Calculated properties

With r²SCAN+rVV10, we obtain for a neutral S atom on Si's site in clean Si(111) 2×2 surface with Si adatoms (1.54 nm² cell) (remark: this method missed its lab check; includes a rearrangement of the surface) a segregation energy from the sixth atomic layer to the top atomic layer (a site that bears an adatom) (negative if favourable) of -1.66 eV, a segregation energy from the sixth atomic layer to the top atomic layer (a threefold site) (negative if favourable) of -2.21 eV, a segregation energy from the sixth atomic layer to the second atomic layer (negative if favourable) of -0.93 eV and a segregation energy from the sixth atomic layer to the third atomic layer (negative if favourable) of -0.77 eV.